[r2SCAN-D4//ωB97X-D3(BJ)] gas-phase ion-pair formation e⁻ + Si(NH2)(NMe2) → Si(NMe2)⁺ + NH2⁻ + e⁻ (remark: not checked against measurements): thermochemical threshold at 0 K = 10.02 eV
[PBE0-D3(BJ)//ωB97X-D3(BJ)] the gas-phase ion-pair formation e⁻ + NbF5(C2H4) → NbF4(C2H4)⁺ + F⁻ + e⁻ (remark: not checked against measurements): thermochemical threshold at 0 K = 9.45 eV
[PBE0-D3(BJ)//ωB97X-D3(BJ)] gas-phase dissociative electron attachment e⁻ + MoCp(OMe)2 → MoCp(OMe) + OCH3⁻ (remark: not checked against measurements): thermochemical threshold at 0 K = 1.67 eV
[ωB97M-V//ωB97X-D3(BJ)] gas-phase dissociative electron attachment e⁻ + HfCp2Br → HfCpBr⁻ + Cp (remark: not checked against measurements): thermochemical threshold at 0 K = 3.91 eV